Computed values

compound & space group & theory & result \\
\hline
Cd$_{3}$In$_{2}$SnO$_{8}$ & Cm, no. 8 & HSEsol & theoretical E$_{g}$ (direct) 1.637 eV \\
InB$_{5}$Al$_{2}$N$_{8}$ & I$\bar{4}$m2, no. 119 & DFT-PBEsol & density ρ 4.281 g/cm^3; ⟨d$_{NN}$⟩ 1.654 Å; lattice constant a 5.606 Å; c-axis length 8.265 Å; mean distance d$_{avg}$ of the 4 nearest atoms from the B site 1.662 Å \\